{"formula": "clean GaAs(110)", "case": "surface As atom (bonded to H and 3 Ga; 0.4 Å below the adsorbate-free surface's top heavy atom) beside the adsorbed product of the step H2O → OH* + H* (H2O dissociates at a bond to H), coverage 0.74 × 10¹⁴ cm⁻²", "xc": "r2SCAN ΔSCF on r2SCAN+rVV10 geometries", "remark": "its lab check passed, but had no case like this; its calibration, in a metal, may not carry over; the product may have lower forms", "As 3d5/2 binding energy (referenced to the vacuum level of the adsorbate-free surface, calibrated to one measured line) [eV]": 46.29}
{"formula": "bare In0.5Ga0.5As(110)", "case": "surface As atom (bonded to 2 Ga and In, and to Si of the adsorbate; 0.5 Å below the adsorbate-free surface's top heavy atom) beside reacted SiH2Cl2 (split into ClH2Si (on As) and Cl (on Ga)), coverage 0.69 per nm²", "xc": "PBEsol ΔSCF on r2SCAN+rVV10 geometries", "remark": "its lab check passed, but had no case like this; the alloy is an ordered stand-in; its calibration, in a metal, may not carry over; other products may be lower", "As 3d5/2 binding energy (referenced to the vacuum level of the adsorbate-free surface, calibrated to one measured line) [eV]": 46.04}
{"formula": "amorphous HfO2 with 6.7 F per nm²", "case": "As atom (bonded to 3 H, and to Hf of the surface) of intact adsorbed AsH3, coverage 0.84 per nm²", "xc": "PBEsol ΔSCF on r2SCAN+rVV10 geometries", "remark": "its lab check passed, but had no case like this; one small patch, and a learned potential made the glass; the surface is metastable, as it has a lower form; its calibration, in a metal, may not carry over; a bond of the surface opens", "As 3d5/2 binding energy (referenced to the vacuum level of the adsorbate-free surface, calibrated to one measured line) [eV]": 48.94}